First-principles data

r²SCAN run on an extra Pt atom in fluorosilicate glass (SiOF) with 7% F, charge 0, mean over cells' lowest sites (remark: this method missed its lab check; the glass is a bond-switching model) finished: distance from Pt to its nearest atom = 1.96 Å
r²SCAN run on cubic Ge in Fd-3m, cubic, Ge-site Pt impurity at the 30-degree Shockley partial dislocation, Burgers vector 1/6⟨112⟩, line along ⟨110⟩, glide plane (111), core structure: glide set, with its core atoms paired along the line, one defect per 16.1 Å of line finished: distance from Pt to its nearest atom (at the core, charge -1) = 2.41 Å, Löwdin charge of Pt (at the core, charge -1) = 0.36 e, Hirshfeld moment of Pt (at the core, charge -1) = 0.16 μB, distance of its best site from the core's centre (charge -1) = 2.1 Å, excess Voronoi volume of its best site in the clean core (charge -1) = 8.5 %